Simulation summary

rev-vdW-DF2 gives Ir(CH₂CHCH₂)₃* → Ir(CH₂CHCH₂)₂(CH₂CCH₂)* + H* on Ir(211) precovered with 7.7 NH/nm² (in-plane cell area 1.82 nm²) a dTS(C-H), breaking bond of 1.65 Å, a magnitude of the TS imaginary frequency with the slab atoms held fixed of 596 1/cm, a total net Bader charge of the adsorbed species in the TS geometry of -0.50 e and a ZPE correction to Ea,fwd of -0.21 eV.
RPBE on r2SCAN+rVV10 geometries predicts that a shorted capacitor of polar (Pca21) HfO2 (111) between Ru(0001) electrodes (6 cation planes thick, hcp Ru strained to fit the film, abrupt single-domain model, polarization counted from cubic fluorite, with 1/2 O added for each outermost cation at its top interface, polarized away from the top interface) (remark: not checked against measurements; includes any change in the interface's reconstruction) has a relative formation energy ΔEf (stoichiometric interface as zero, O₂ reservoir at 0 K, uncorrected) of -1.97 eV per O added.
LAK on r2SCAN geometries gives an O atom (bonded to 2 Ga and 1 Zn; 2.98 Å from the defect) at an O vacancy (charge 0; the missing O was bonded to 3 Ga and 1 Zn; nearest metals Ga at 1.6 Å, Ga at 1.7 Å, Ga at 2.1 Å, Zn at 2.4 Å and Ga at 3.1 Å) in amorphous Ga-Zn-O with Ga:Zn = 1:2 (remark: such values missed their lab check; a learned potential made the glass) a ¹⁷O quadrupole coupling constant (C_Q) of 5.81 MHz.
r2SCAN on HSE06 geometries gives an Os-for-Ga substitution in monoclinic gallium(III) oxide (charge +1, spin 1, on the Ga site with 6 O at a mean 2.00 Å, about Cs symmetry, nucleus: O with 3 Ga at 1.90 to 2.17 Å and 1 Os at 1.98 Å, 1.98 Å from the atom with the most spin) (remark: in a test radical the isotropic part was over 25% off the all-electron value) an isotropic ¹⁷O hyperfine constant A_iso of -4.95 MHz and an anisotropic ¹⁷O hyperfine coupling constant b (A∥ = a + 2b) of 2.86 MHz.
r2SCAN+rVV10 gives an O dangling bond (backed by one Al and one H) with added H near the interface of amorphous Al2O3 on monolayer WSe2 (0.8 Å into the amorphous Al2O3 from interface 2) (remark: one site in one model; a lower structure may be missing; not checked against measurements) a passivation reaction energy (exothermic negative), exchanging atoms with H₂ gas molecules, Fermi level at mid-gap of monolayer WSe₂ of -0.85 eV.
r2SCAN with semicore states predicts that an O atom (bonded to 1 In and 2 Ga at 1.84 to 2.09 Å) in amorphous In-Ga-O with In:Ga = 2:1 (quenched sample no. 4, free of defects) (remark: such values missed their lab check; a learned potential made the glass) has a ¹⁷O quadrupole coupling constant (C_Q) of 4.57 MHz.
LAK ΔSCF on r2SCAN geometries gives an O atom (of a hydroxyl; neighbours Ga at 1.93 Å (which has 4 O), Ga at 1.98 Å (4 O); H at 0.975 Å; 0.98 Å from the defect) at interstitial H (charge +1; as a hydroxyl; nearest metals Ga at 2.4 Å, Ga at 2.5 Å, Zn at 2.8 Å, In at 3.4 Å and Zn at 3.5 Å) in non-crystalline In–Ga–Zn oxide with [In]:[Ga]:[Zn] = 1:3:6 (remark: a learned potential made the glass; without the cell's charged background, about 0.2 eV higher per unit of positive charge) an O 1s chemical shift in binding energy, referenced to the average of all O sites in the defect-free film of 2.71 eV.
DFT (PBEsol) gives anatase-phase TiO₂ with 1 Ti replaced by Pb and 2 O replaced by F in a cell of 16 formula units (energetically most favorable arrangement found, stress-free cell (P4̄m2), referred to ideal anatase axes with a ≤ b, mechanically clamped single-domain response at 0 K) (remark: the same calculation in r2SCAN+rVV10 missed its lab check) a dielectric constant along b between fields of ±1 MV/cm of 53.4, a field-induced polarization along b at 1 MV/cm of 4.64 μC cm⁻² and an energy stored per unit volume in a 1 MV/cm field parallel to b of 2.31 J/cm³.
ωB97M-V/SMD//B3LYP-D4 gives the aqueous cleavage of the Si-O bond of Si-OH at a corner of the cage Si4O6, whose other corners bear H (a cluster model of SiO2) by HF (3 additional explicit water molecules, 1 M etchant, associative mechanism) (remark: this method missed its lab check) a Gibbs free energy barrier at 25 °C (largest rise from the reactants or any preceding minimum) of 44.8 kJ mol⁻¹, a lg(k/s⁻¹) per bond from Eyring theory at 25 °C and c(etchant) = 1 mol/L of 5.0 and a log_10 of the second-order transition-state theory rate constant per bond in M⁻¹ s⁻¹ (25 °C, dilute limit) of 5.0.
r2SCAN+rVV10//rev-vdW-DF2 predicts that SiCH₃ adsorbed on the Si-terminated TaSi₂(101̄2) surface precovered with 11.8 Si atoms/nm² (in-plane cell area 1.53 nm²) (remark: the same calculation in rev-vdW-DF2 missed its lab check on clean surfaces; the surface itself rearranges) has a formation energy relative to CH₄(g), SiH₄(g) and H₂(g) of -0.30 eV and a ΔΔE_ads vs. clean surface (positive = weaker binding) of 0.26 eV.
DFT (PBEsol) predicts that the band of the bend of OH bonded to Si (the higher in wavenumber of 2 such; one mode per cell) at the reacting site before the step O-H* + HfCl4 → O-HfCl3* + HCl on SiO₂ (amorphous, surface OH: 4.1 nm⁻²) (in-plane cell area of 1.5 nm²) (remark: such values missed their lab check in r2SCAN+rVV10; one small patch, and a learned potential made the glass) has a wave number (harmonic) of 1122 1/cm.
r2SCAN meta-GGA gives an In atom (bonded to 5 O and 1 H; to 6 O without the defect; 2.33 Å from the defect) at an O vacancy holding one H (charge +1; as H on metal; the missing O was bonded to 1 In, 2 Ga and 1 Zn; nearest metals Ga at 2.0 Å, Zn at 2.1 Å, In at 2.3 Å, Ga at 2.4 Å and Ga at 3.4 Å) in non-crystalline In–Ga–Zn oxide with [In]:[Ga]:[Zn] = 2:3:1 (remark: not checked against measurements; a learned potential made the glass; includes a lasting rearrangement of the glass; without the cell's charged background, about 0.2 eV higher per unit of positive charge; with the core hole its sign may differ) an In 1s binding energy shift without final-state effects, relative to the In average in the defect-free film of -0.01 eV and an initial-state In 1s core-level binding energy shift relative to the same atom in the defect-free structure of 0.23 eV.
rev-vdW-DF2 gives the transition state for H diffusion into the stepped Rh(211) surface (adsorbed H at 15.5 nm⁻² (11/cell), least-bound atom only, rest left on the surface, connecting its best site in the top 2.15 Å with its best site 2.15–4.3 Å into the slab) a Δz of H from the topmost clean-surface atoms (positive outward) of -2.71 Å, a shortest H–Rh distance of 1.68 Å, a minimum separation between this H and the remaining H adatoms of 3.53 Å and an AIM atomic charge q_H of -0.10 e.
binary-encounter-Bethe (BEB) theory on G0W0 levels//ωB97X-D3(BJ) gives gaseous TiCpMe (name: (cyclopentadienyl)(methyl)titanium) (remark: not checked against measurements) a peak total electron-impact ionisation cross-section of 20.2 Å² and an electron energy at which the ionization cross section peaks of 70 eV.
DD-PBE0 + transition-state theory with r2SCAN prefactors predicts that hydrogen interstitial (H_i) in low-density amorphous InGaZnO₄, density 5.24 g/cc (simulation cell of 168 atoms, sample ID 8) (remark: a learned potential made the glass; the activation energy is too high, to judge by measurements) has a base-10 logarithm of the defect diffusivity in cm²/s at 100 °C in the +1 charge state of -20.2, a base-10 logarithm of the defect diffusivity in cm²/s at 200 °C in the +1 charge state of -16.3, a base-10 logarithm of the defect diffusivity in cm²/s at 300 °C in the +1 charge state of -13.8 and a base-10 logarithm of the defect diffusivity in cm²/s at 400 °C in the +1 charge state of -12.1.
r2SCAN on r2SCAN+rVV10 geometries predicts that a polar o-phase (Pca21) ZrO₂ (100) film with 6 layers of metal ions and vacuum on both sides (polar axis along c, 1 × 2 lateral supercell, bare slab, 1 Hf_Zr substitutionals per 51 Å² cell, dopants in the second cation layer) (remark: the same calculation in r2SCAN+rVV10 missed its lab check; the doped film is only metastable; the doped film is only metastable with the dopants in the middle) has a segregation energy from the film's middle (negative if favorable) of 0.011 eV per Hf.
r2SCAN meta-GGA predicts that an O atom (bonded to 2 Ga and 1 Zn; 3.70 Å from the defect) at an O vacancy holding one H (charge +1; as H on metal; the missing O was bonded to 3 Ga; nearest metals Ga at 1.8 Å, Ga at 2.3 Å, Ga at 3.1 Å, Zn at 3.1 Å and Ga at 3.5 Å) in amorphous Ga-Zn-O with Ga:Zn = 5:1 (remark: not checked against measurements; a learned potential made the glass; without the cell's charged background, about 0.2 eV higher per unit of positive charge; with the core hole its sign may differ) has an O 1s binding energy shift without final-state effects, relative to the O average in the defect-free film of 0.36 eV and an initial-state O 1s core-level binding energy shift relative to the same atom in the defect-free structure of 0.45 eV.
HSE06 hybrid DFT gives O interstitial near the Si(111) interface with SiO₂ (0.7 Å on the Si side of interface 2, coordinated by 2 Si at charge 0 and by 2 Si at charge -2) (remark: one site in one model; one charge is only metastable; its rebonding leaves an atom further out short of a bond; the defect moves or rebonds away from this site; its depth differs with its charge; this method missed its lab check; includes rebonding) a defect level for the vertical transition from charge -1 to 0, measured from the silicon valence band edge of 0.58 eV, a structural relaxation energy after vertical charging, q = -1 to q = 0 of 2.68 eV and a 1D configuration coordinate offset ΔQ, charge states 0/-1 of 18.2 amu^½ Å.
HSE06 hybrid DFT predicts that the complex formed by a F interstitial and a Ge-for-Zr substitution in monoclinic zirconium dioxide in No. 14 (charge 0, spin 1/2, about C1 symmetry, nucleus: Ge with 4 O at 1.80 to 1.83 Å, part of the defect, 3.57 Å from the atom with the most spin) (remark: a lower, rearranged state exists; the isotropic part lacks core polarization) has a ⁷³Ge isotropic HF parameter a of 0.13 MHz and a uniaxial part (A∥ − A_iso)/2 of the Ge-73 hyperfine tensor of -0.04 MHz.
HISS predicts that a regular Si-O bond near the HfO₂/Si(001) interface (0.4 Å into the Si from interface 1, the upper (001) face of Si against HfO2, total charge 0, reaction: among the atoms of Si-O + HF, a step that breaks Si-O, Hf-O, O-Hf, O-H, Hf-F, Hf-O, O-Hf, Hf-O and Hf-F and forms Si-F, O-H, O-Hf, O-Hf, Hf-O, Hf-O and O-Hf) (remark: one path at one site in one model; may include a change elsewhere in the stack; not checked against measurements) has an energy of the initial state with respect to the neutral site plus free HF of -0.87 eV and a final-state energy, EFS, with the bare neutral site and HF in the gas phase as the energy zero of 1.63 eV.
HSE06 on r2SCAN+rVV10 geometries predicts that polar orthorhombic (Pca21) ZrO₂ with Ta on 6.25% of the cation sites and N on 3.12% of the anion sites (fully relaxed at zero stress, one Zr₃₀Ta₂O₆₂N₂ special quasirandom structure, uniform switching path that exchanges the polar and spacer layers) (remark: not checked against measurements; the band's highest image may be no saddle; may be too low, as this method's own top may lie elsewhere; another path to the same state is lower) has a polarization switching barrier of 36.6 meV per formula unit.
r2SCAN+rVV10 predicts that the 180° domain wall on (010) in polar orthorhombic (Pca21) HfO2 (with the tetragonal pattern kept and the polar layers shifted by half a cell, strained across the polar axis by +1.5% along a and 0% along b) (remark: not checked against measurements) has a σDW of 386.1 mJ/m², an Eb for whole-wall migration by one step, oxygen staying within its cation tetrahedron of 26.0 mJ/m², a polarisation change across the wall, with oxygen remaining in its cation tetrahedron of 102.2 μC cm⁻² and an excess length normal to the domain wall of 10 pm.
RPBE ΔSCF on r2SCAN+rVV10 geometries predicts that a C atom (in CH3; bonded to 3 H, and to Pt of the surface) of the adsorbed product of the step GaMe3 → GaMe2* + Me* on clean Pt(111) surface (adsorbate coverage of 0.94 per nm²) (remark: its lab check passed, but had no case like this; the program warned about the relaxation's electronic state; the product may have lower forms) has an EB(C 1s) (EF = 0, calibrated to one experimental line) of 283.01 eV.
binary-encounter-Bethe (BEB) theory on Hartree-Fock orbitals with an ωB97M-V threshold gives gaseous WCl5(NHtBu) (name: (tert-butylamido)pentachlorotungsten) (remark: not checked against measurements) a Maxwellian electron-impact ionization rate coefficient at Te = 2 eV of 4.3e-16 m³/s, a Maxwellian electron-impact ionization rate coefficient at Te = 3 eV of 4.3e-15 m³/s, a Maxwellian electron-impact ionization rate coefficient at Te = 5 eV of 3.4e-14 m³/s and a Maxwellian electron-impact ionization rate coefficient at Te = 10 eV of 2e-13 m³/s.
RPBE//rev-vdW-DF2 gives CH3O adsorbed on Mo(321) precovered with 6.3 Br per nm² (1.11 nm² cell) (remark: the same calculation in rev-vdW-DF2 missed its lab check on clean surfaces) a formation energy relative to CH₄(g), H₂O(g) and H₂(g) of 0.59 eV and a ΔΔE_ads vs. clean surface (positive = weaker binding) of 0.76 eV.
RPBE ΔSCF on r2SCAN+rVV10 geometries predicts that an O atom (in CH3O; bonded to C, and to 3 W of the surface) of the adsorbed product of the step MeOH → OMe* + H* (MeOH dissociates at a bond to H) on O-covered W(110) (0.50 ML, threefold sites, 2×1) (adsorbate coverage of 0.88 per nm²) (remark: not checked against measurements; the product may have lower forms) has a core-level O 1s binding-energy shift (relative to O bonded to H and C in gaseous MeOH, after adding the adsorbate-free surface's work function) of -1.89 eV.
HSE06 on r2SCAN geometries predicts that a Zn atom (bonded to 4 O; to 5 O without the defect; 3.70 Å from the defect) at an O vacancy holding two H (charge +2; as one H on metal and a hydroxyl; the missing O was bonded to 4 In; nearest metals In at 2.1 Å, In at 2.3 Å, In at 2.3 Å, In at 2.7 Å and Zn at 3.7 Å) in amorphous In-Zn-O with In:Zn = 2:1 (remark: such values missed their lab check; a learned potential made the glass) has a zinc-67 quadrupolar coupling C_Q of 33.6 MHz.
r2SCAN meta-GGA gives In at the hcp Ru Σ13 (314̄0)[0001] symmetric tilt boundary (one solute per 0.83 nm² of boundary area) (remark: only its sign was checked against measurements; the host has moments that may be an artifact) a Δ(2γ_int) per solute atom in the Rice-Wang model, solute in the as-cleaved position (negative = embrittling) of -1.19 eV and a change in work of separation per unit area (solute left in its as-cleaved position) of -0.23 J m⁻².
r2SCAN ΔSCF on r2SCAN+rVV10 geometries predicts that a surface Al atom (bonded to 5 O, and to S of the adsorbate; level with the adsorbate-free surface's top heavy atom) beside reacted H2S (split into SH (on Al) and H (on O)) on bare (11̄02) surface of α-Al₂O₃ (adsorbate coverage of 0.82 per nm²) (remark: its lab check passed, but had no case like this; other products may be lower) has an aluminum 2p3/2 core-electron binding energy shift (ΔCEBE) from the same level in the substrate of -0.18 eV, an Al 2p3/2 XPS shift due to initial-state effects, measured from the substrate's own peak of -0.20 eV and a ΔBE_final(Al 2p3/2) vs. substrate peak of 0.02 eV.
r2SCAN+rVV10 with HSE06 band edges predicts that Ir on Pb's site in rock-salt PbSe in Fm-3m (in the growth that favours it most, with chemical potentials relative to the elements of 0 eV for Ir and -0.71 eV for Pb) (remark: not checked against measurements) has an E_f(q = +1, EF = E_VBM) of 1.57 eV, an E_f(q = -3, EF = E_VBM) of 4.66 eV and a formation energy ΔEf with the Fermi level at the center of the bandgap of 1.93 eV.
r2SCAN+rVV10 predicts that the etch step (*Ge)SiBr3 → *GeBr + SiBr2(g) (SiBr2 leaving) on Ge(111) with a single hydrogen atom chemisorbed on each first-layer germanium atom (simulation cell of 1.25 nm²) has a ZPVE correction to the reaction energy with the products desorbed and separated of -0.05 eV.
rev-vdW-DF2 gives a bilayer of ZrSSe (S-Zr-Se from the bottom) on ZrSSe (Se-Zr-S from the bottom) sliding from AcB CaB to AcB AbC stacking (registry given bottom first, anions in caps) (remark: not checked against measurements; sensitive to the choice of valence shells) an Eb of 17.75 meV/Å², a sliding activation barrier Ea of 11.95 meV per unit cell, a barrier height per unit area along the sliding path of 1.001 meV/Å² and a maximum interlayer shear stress of 234 MPa.